Simulation summary

Ge5Si3 (P3m1), Ga substituting for Ge (site 4 of 5), 1 in 45 by DFT (PBE) -> unit-cell parameter a 3.974 Å, c 13.08 Å, mean dopant–neighbour distance over the 4 closest atoms 2.435 Å, relative change in mean atomic volume -0.001 %
BaCd2CSe (P3m1), biaxially strained by -1% in the ordered crystal's own (0001) plane by DFT (PBE) -> unit-cell parameter a 4.233 Å, c 7.784 Å
Bi2Te2Se (R3m) by PBE+D3(BJ) -> unit-cell parameter a 4.311 Å, c 29.50 Å, crystallographic density Dx 7.892 g cm⁻³, mean nearest-neighbour (NN) spacing 3.023 Å, average interlayer spacing 9.835 Å; vs experiment: Bi2Te2Se (kawazulite, R-3m): density 8.08 g/cm³ (calculated from X-ray cell)
Sn5Ge3Si2 (Cm), Al substituting for Ge (next to 2 Si and 2 Sn), 11.1% Al by DFT (PBE) -> unit-cell parameter a 14.43 Å, cell length b 4.306 Å, c 10.66 Å, mean dopant–neighbour distance over the 4 closest atoms 2.602 Å, relative change in mean atomic volume 0.009 %
ScAl3O6 (R3) by DFT (PBE) -> unit-cell parameter a 4.956 Å, c 13.36 Å
Al2B3N5 (R3m), Ge atom occupying an Al lattice site (site 2 of 2), sublattice concentration 1/8 by DFT (r2SCAN) -> unit-cell parameter a 2.782 Å, c 34.41 Å, mean dopant–neighbour distance over the 4 closest atoms 1.818 Å, relative change in mean atomic volume 0.043 %
CoNiAl2 (P4/mmm) by DFT (PBE) -> unit-cell parameter a 4.057 Å, c 2.895 Å
In2GaAsSb2 (P3m1), Al substituting for In (next to 3 As and 1 Sb), 1 in 8 by DFT (PBE) -> unit-cell parameter a 4.461 Å, c 10.95 Å, mean dopant–neighbour distance over the 4 closest atoms 2.611 Å, relative change in mean atomic volume -1.834 %
ordered TaWSe2.5Te1.5 (P3m1), As atom occupying a Se lattice site (site 2 of 5), sublattice concentration 1/15 by PBE+D3(BJ) -> unit-cell parameter a 3.406 Å, c 26.24 Å, mean dopant–neighbour distance over the 3 closest atoms 2.588 Å, relative change in mean atomic volume -0.246 %
ordered GaAs0.6Sb0.4 (Cm) by DFT (PBE) -> unit-cell parameter a 13.92 Å, cell length b 4.209 Å, c 10.30 Å, crystallographic density Dx 5.163 g cm⁻³, mean nearest-neighbour (NN) spacing 2.536 Å, β angle of the conventional unit cell 119.5 degrees
rock-salt GeSe (Fm-3m) by rev-vdW-DF2 -> unit-cell parameter a 5.627 Å, crystallographic density Dx 5.653 g cm⁻³, mean nearest-neighbour (NN) spacing 2.813 Å, mean nearest-neighbour (NN) distance of germanium for a coordination number of 6 2.813 Å; vs experiment: a = 5.73 Å (high-temperature cubic B1); GeSe (orthorhombic, Pnma): density 5.52 g/cm³
SiSSe (P3m1) by PBE+D3(BJ) -> unit-cell parameter a 3.374 Å, c 5.860 Å, crystallographic density Dx 3.998 g cm⁻³, mean nearest-neighbour (NN) spacing 2.374 Å, average interlayer spacing 5.860 Å; vs experiment: SiSSe (phase not stated): density 2.63 g/cm³ (orthorhombic, shock-synthesised)
Pt3PdGe2Si2 (Pm), Al atom occupying a Ge lattice site (next to 2 Ge, 2 Pd and 4 Pt), 25% Al substitution by DFT (r2SCAN) -> unit-cell parameter a 5.640 Å, cell length b 3.616 Å, c 6.112 Å, mean dopant–neighbour distance over the 8 closest atoms 2.659 Å, relative change in mean atomic volume -0.960 %
ordered Si0.5Ge0.3Sn0.2 (R3m), As atom occupying a Ge lattice site (next to 1 Si and 3 Sn), 11.1% As substitution by DFT (PBE) -> unit-cell parameter a 4.094 Å, c 50.20 Å, mean dopant–neighbour distance over the 4 closest atoms 2.594 Å, relative change in mean atomic volume 0.219 %
Hf2Ta2NbC5 (Cm), Sc atom occupying a Ta lattice site (site 2 of 2), sublattice concentration 1/6 by DFT (r2SCAN) -> unit-cell parameter a 5.566 Å, cell length b 3.213 Å, c 13.23 Å, mean dopant–neighbour distance over the 6 closest atoms 2.289 Å, relative change in mean atomic volume 0.587 %
ordered W0.5Mo0.5S1.25Se0.75 (P3m1), Sb atom occupying a Se lattice site (site 2 of 3), 16.7% Sb substitution by r²SCAN+D3(BJ) -> unit-cell parameter a 3.209 Å, c 25.59 Å, mean dopant–neighbour distance over the 3 closest atoms 2.855 Å, relative change in mean atomic volume 0.920 %
ordered Mg0.75Zn0.25S0.5Te0.5 (Cmm2) by DFT (PBEsol) -> unit-cell parameter a 8.405 Å, cell length b 8.522 Å, c 5.895 Å
TiWN (Cm), Zr substituting for Ti (site 1 of 2), 16.7% Zr by DFT (LDA) -> unit-cell parameter a 5.113 Å, cell length b 8.838 Å, c 4.758 Å, mean dopant–neighbour distance over the 3 closest atoms 2.169 Å, relative change in mean atomic volume 2.432 %
PbSbO2Cl (Cmcm), Ga atom occupying a Pb lattice site, sublattice concentration 1/6 by DFT (PBE) -> unit-cell parameter a 5.624 Å, cell length b 12.61 Å, c 5.491 Å, mean dopant–neighbour distance over the 4 closest atoms 2.114 Å, relative change in mean atomic volume -1.211 %
TaWSe4 (P-6m2) by rev-vdW-DF2 -> unit-cell parameter a 3.376 Å, c 12.97 Å
Mg5Zn2Se7 (Immm) by DFT (r2SCAN) -> unit-cell parameter a 3.837 Å, cell length b 5.428 Å, c 26.83 Å, crystallographic density Dx 4.786 g cm⁻³, mean nearest-neighbour (NN) spacing 2.697 Å, mean nearest-neighbour (NN) distance of zinc for a coordination number of 6 2.695 Å
cobalt diarsenide (P-1) by DFT (PBEsol) -> unit-cell parameter a 5.807 Å, cell length b 5.855 Å, c 5.914 Å
Sr2PtAgAs2 (P-6m2) by DFT (PBEsol) -> unit-cell parameter a 4.341 Å, c 8.732 Å
ordered GaP0.4As0.4Sb0.2 (I-4m2) by DFT (PBEsol) -> unit-cell parameter a 4.008 Å, c 28.23 Å, crystallographic density Dx 4.996 g cm⁻³, mean nearest-neighbour (NN) spacing 2.434 Å, shortest nearest-neighbor distance 2.392 Å
α-lead fluoride (Pnma), Ga atom occupying a Pb lattice site, sublattice concentration 1/8 by DFT (PBEsol) (remark: doubtful) -> unit-cell parameter a 6.362 Å
delta′-niobium nitride (P63/mmc), C atom occupying a N lattice site, sublattice concentration 1/18 by DFT (PBE) -> unit-cell parameter a 2.989 Å, c 5.553 Å, mean dopant–neighbour distance over the 6 closest atoms 2.204 Å, relative change in mean atomic volume 0.191 %
ordered CsI0.5Br0.5 (I4/mmm), Te atom occupying a Br lattice site, 1-in-8 doping, with -0.8% equibiaxial strain parallel to (001) by DFT (PBEsol) -> unit-cell parameter a 6.165 Å, c 8.920 Å, mean dopant–neighbour distance over the 8 closest atoms 3.866 Å, relative change in mean atomic volume 1.023 %
MgZn3O4 (Pm), Al substituting for Zn (site 2 of 3), 16.7% Al by DFT (PBEsol) -> unit-cell parameter a 5.204 Å, cell length b 3.251 Å, c 5.609 Å, mean dopant–neighbour distance over the 4 closest atoms 1.811 Å, relative change in mean atomic volume 0.024 %
FeBiSbTe4 (R3m) by rev-vdW-DF2 -> unit-cell parameter a 4.220 Å, c 40.62 Å, crystallographic density Dx 7.135 g cm⁻³, mean nearest-neighbour (NN) spacing 2.934 Å, average interlayer spacing 13.54 Å
BaSr2Ti2SnO9 (P3m1) by DFT (PBE) -> unit-cell parameter a 5.686 Å, c 6.981 Å
ordered Cd0.5Hg0.5S0.5Te0.5 (R3m) by DFT (PBEsol) -> unit-cell parameter a 4.372 Å, c 21.51 Å
BiSb3Te6 (R3m), P atom occupying a Te lattice site (site 4 of 6), 16.7% P substitution by PBE+D3(BJ) -> unit-cell parameter a 4.162 Å, c 58.67 Å, mean dopant–neighbour distance over the 3 closest atoms 2.723 Å, relative change in mean atomic volume -7.863 %